Computed values

When La$_{4}$Rh$_{4}$InGa (space group C2/m, monoclinic) is calculated with SOGGA (remark: doubtful: it includes the strain energy of another functional's geometry), the energy of mixing from La2Rh2Ga and La2Rh2In in the Cmce structure is -2.071 meV/atom.